Computed values

r²SCAN predicts that an In-on-Ga substitution in LaCo₃Ga₂ (P6/mmm) (1 of 12 replaced) has a cell parameter a of 8.998 angstrom, a cell length c of 4.046 angstrom, a mean dopant–neighbour distance over the 6 closest atoms of 2.625 angstrom and a relative change in volume per atom of 1.615 %.

r²SCAN gives the (010) surface of In2AsSb (C2/m) (10.1 Å film) an average nearest-neighbor distance of 2.773 angstrom, a vertical distance between the film's topmost and bottommost nuclei of 8.930 angstrom and a shortest nearest-neighbor distance of 2.657 angstrom.

HSE06 gives Cu₂Al₅ (I4/mmm) a mean density of states in a window of roughly ±0.2 eV centred on E_F of 0.316 states/eV per atom.

LDA gives a neutral Se-on-S antisite (site 5 of 5) in MgZn5S5Se (P3m1) (48-atom cell, from the pure elements) (remark: doubtful: it includes the strain energy of another functional's geometry) a formation energy E_f of 0.4 eV.

r²SCAN predicts that a neutral Sn antisite on the vanadium site in Ta₃V₄Sn (P4/mmm) (32-site supercell) has a mean outward displacement of first-shell atoms from the defect site of 0.052 angstrom and a maximum atomic displacement in the host lattice of 0.153 angstrom.

LDA predicts that CsRb₃Au₄O₄ (Imm2) (remark: doubtful: it includes the strain energy of another functional's geometry) has an E_mix (ref. RbAuO and CsAuO, both I4/mmm) of 4.874 meV atom⁻¹.

r²SCAN gives Sc2Ni3Zn (P63/mmc) a cell parameter a of 4.997 angstrom, a cell length c of 7.797 angstrom, a D_calc of 6.526 g/cm³, an average nearest-neighbor distance of 2.564 angstrom and a shortest nearest-neighbor distance of 2.443 angstrom.

MACE-MPA-0 (machine-learned potential) predicts that SnSi₂N₄ (P2₁/m) has a bulk modulus K of 169 GPa.

r²SCAN predicts that a neutral S vacancy (next to 2 Cd and 2 Hg) in CdHg2S3 (I-4m2) (30-atom cell) has a mean outward displacement of first-shell atoms from the defect site of -0.190 angstrom and a maximum atomic displacement in the host lattice of 0.832 angstrom.

r²SCAN gives CoPdSi(100) surface (P4/nmm) (slab thickness = 10.5 Å) a surface energy of 1.9 J/m².

PBEsol predicts that Se substituting for O in ZnO (F-43m) (1 in 16) has a calculated width of the largest electronic gap close to E_F of 0.490 eV and a calculated HOMO-LUMO gap of 0.490 eV. As measured, undoped ZnO (zinc blende, F-43m) has a band gap of 3.27 eV.

v2-sregTM gives the (100) surface of Zr2PdGe2 (P4/mbm) (13.2 Å film) a vacuum work function of 3.5 eV.